Within HSE, Mn on Si's site in α-Si3N4 in P31c (on the 6c site with 4 N neighbours at a mean 1.74 Å, with the pure elements as reservoirs) (remark: a hybrid suits this metal reservoir poorly; not checked against measurements) is found to have a formation energy with Fermi level in mid gap of 2.61 eV, a most stable charge with Fermi level in mid gap of -1 e, a formation energy with Fermi level at valence band top (charge +1) of 2.97 eV, a formation energy with Fermi level at valence band top (charge 0) of 3.81 eV, a formation energy with Fermi level at valence band top (charge -1) of 5.67 eV and a formation energy with Fermi level at valence band top (charge -2) of 8.99 eV. Na migration by the interstitial mechanism in CoSi2 in Fm-3m was studied in r²SCAN, where its Bader charge of Na (at the transition state) equals 0.74 e, its magnetic moment of Na (at the transition state) equals 0.0 μB, its relaxation volume (at the transition state) equals 19.4 Å³, its shortest Na-Si distance (at the transition state) equals 2.45 Å and its shortest Na-Co distance (at the transition state) equals 2.63 Å. Within DFT-LDA, sphalerite-type AlN with Ga occupying 33.3% of the cation sublattice (stress-free, one quasi-random Al32Ga16N48 cell) (remark: not checked against measurements) is found to have an energy relative to the wurtzite phase of 27.3 meV per formula unit. V_Ga–Al_Ga in ZnGaInO₄ in P2/m, monoclinic (Ga and Zn ordered in rows, charge -2, spin 1/2, about Cs symmetry, nucleus: In with 6 O at 2.16 to 2.24 Å, 3.08 Å from the atom with the most spin) was studied in HSE, where its quadrupole coupling eQVzz/h of ¹¹⁵In equals 197 MHz, its field-gradient asymmetry η equals 0.52, its net spin on the atom (in its Voronoi cell) equals -0.002 electrons, its net s spin on the atom (in its PAW sphere) equals -0.001 electrons and its net p spin on the atom (in its PAW sphere) equals -0.002 electrons. Within ωB97M-V//r²SCAN+rVV10, HCOOH on 4H-polytype SiC(0001) whose top Si atoms each carry one H (coverage 1.02 per nm², intact) (remark: not checked against measurements) is found to have an adsorption energy (negative if bound) of -0.19 eV. Within r²SCAN ΔSCF, an In atom (neighbours O at 2.04, 2.11, 2.22 and 2.23 Å; H at 1.84 Å; nearest metal In at 3.14 Å; 1.84 Å from the defect) at an O vacancy holding one H (charge -1; as H on metal; the missing O was bonded to 2 In, 1 Ga and 1 Zn; nearest metals In at 1.8 Å, In at 1.9 Å, In at 2.7 Å, In at 3.3 Å and Ga at 3.6 Å) in amorphous In-Ga-Zn oxide (In:Ga:Zn = 5:1:3) (remark: not checked against measurements; a learned potential made the glass; it may ionize in a larger cell; metals trap two of the electrons, and in HSE06 such forms are almost never as stable as charge +1; without the cell's charged background, about 0.2 eV higher per unit of positive charge) is found to have a core-level In 3d binding-energy shift (relative to its element's mean in the defect-free film) of -0.04 eV. a vacuum-separated ZrO₂ (001) slab containing 6 cation planes and constructed from the non-centrosymmetric orthorhombic structure (space group Pca2_1) (polar axis c, with 2 H2O taken up on each face per 27 Å² cell, faces named by its polarization as cut) was studied in HSE06 on r²SCAN+rVV10 geometries (remark: not checked against measurements; the film left that phase as it relaxed, and what it became depends on the search), where its excess energy per surface area (mean of both faces, relative to the crystal and free H2O at 0 K) equals -0.165 J/m² and its energy relative to the bulk monoclinic (P21/c) phase and free H2O at 0 K equals 17.0 meV per cation. The reaction CH2CH(CH3)2* → H* + CH2C(CH3)2(g) (β-hydride elimination; the group's β H atom goes to a surface Si atom that is two bonds from its site) at the two atoms of one dimer (Si-CH2CH(CH3)2 and Si-H) on otherwise adsorbate-free Si(001)-(2×1) (2.36 nm² cell) was studied in transition-state theory on rev-vdW-DF2//r²SCAN+rVV10 (remark: not checked against measurements; a state with two lone dangling bonds may have a lower, spin-polarized form; the products lie above the transition state), where its log10 of the rate constant of crossing the barrier in s⁻¹ (400 °C) equals 5.0, its log10 of the rate constant of crossing the barrier in s⁻¹ (600 °C) equals 6.9, its log10 of the rate constant of crossing the barrier in s⁻¹ (800 °C) equals 8.2 and its log10 of the rate constant of crossing the barrier in s⁻¹ (1000 °C) equals 9.0.